First-principles data

## cubic BaO(100) with an orthorhombic PbZrO<sub>3</sub>(100) overlayer
r2SCAN+rVV10 with HSE06 band edges results
valence band discontinuity ΔE<sub>v</sub> (positive if higher in the film): -0.193 eV
conduction band discontinuity ΔE<sub>c</sub> (positive if higher in the film): 0.114 eV

## film of cubic ScPtSb(110) on tetragonal Si<sub>3</sub>Ge(112) [diamond structure (110)]
r2SCAN+rVV10 results
separation work: 2.00 J m⁻²
shortest interatomic distance across the interface: 2.36 Å
dipole potential step across the interface: -0.758 eV